According to r²SCAN with independent particles and HSE06's gap, at long wavelengths, magnesium tetraphosphide (MgP4) (No. 14) (gap: HSE06, wavelength: 589, thickness: 500) has a long-wave refractive index by independent particles of 2.98 and a long-wave birefringence by independent particles of 0.219.

According to r²SCAN with independent particles and HSE06's gap, at long wavelengths, lanthanum copper oxysulfide (LaCuOS) (No. 129) (gap: HSE06, wavelength: 589, thickness: 500) has a long-wave refractive index by independent particles of 2.47 and a long-wave birefringence by independent particles of 0.105.

According to r²SCAN with independent particles and HSE06's gap, at long wavelengths, NaInAl2S4 (P4/mcc) (gap: HSE06, wavelength: 589, thickness: 500) has a long-wave refractive index by independent particles of 2.75 and a long-wave birefringence by independent particles of 1.006.

At the r²SCAN+rVV10 with independent particles and G0W0's gap, at long wavelengths level, AlSeCl (No. 58) (gap: G0W0, wavelength: 589, thickness: 500) shows a long-wave refractive index by independent particles of 1.92 and a long-wave birefringence by independent particles of 0.078.